First-principles data

formula & space group & system & method & remark & result \\
\hline
ordered MgS$_{0.2}$Se$_{0.2}$Te$_{0.6}$ & #160 & -0.8% uniaxial strain along [0001] & GGA-PBEsol & without LO-TO splitting & maximum zone-center phonon frequency (no LO-TO splitting) 366 1/cm \\
HfTa$_{2}$ & #187 & on the lattice of HfZr2 & HSE06 hybrid DFT & - & calculated energy band gap 0.00 eV \\
BaCuO$_{4}$ & #2 & - & r2SCAN meta-GGA & without LO-TO splitting & maximum zone-center phonon frequency (no LO-TO splitting) 1203 1/cm \\
Ga2Al3P2Sb3 & R3m & at 1.5 GPa & AM05 & - & mean atomic volume 24.8 Å^3/atom \\